First-principles data

## monoclinic MoSeTe (P2$_1$/m, No. 11), nanosheet, 2-layer
PBE+D3(BJ) results
work function: 4.6 eV

## HfPtSe3Te (Pm), sheet, 2 layers
DFT (PBEsol) results
remark: doubtful
work function: 4.6 eV

## monoclinic Cu$_3$Al$_2$ (001) (C2/m, No. 12), 8.5 Å slab
DFT (PBEsol) results
work function: 4.4 eV

## trigonal Hf$_2$TiC$_3$ (10$\bar{1}$0) (P$\bar{3}$m1, No. 164), 11.2 Å slab
DFT (PBE) results
work function: 3.6 eV

## orthorhombic LaSn$_2$ (100) (Cmmm, No. 65), 9.1 Å slab
revPBE results
work function: 3.1 eV

## orthorhombic WPt (001) (Pmma, No. 51), 19.9 Å slab
DFT (PBE) results
work function: 5.1 eV

## hexagonal Mn$_3$Ir (0001) (P6$_3$/mmc, No. 194), 6.1 Å slab
r2SCAN meta-GGA results
remark: doubtful
work function: 5.1 eV

## monoclinic HfTaTe$_4$ (P2/m, No. 10), nanosheet, layer number N = 1
r2SCAN+rVV10 results
work function: 4.6 eV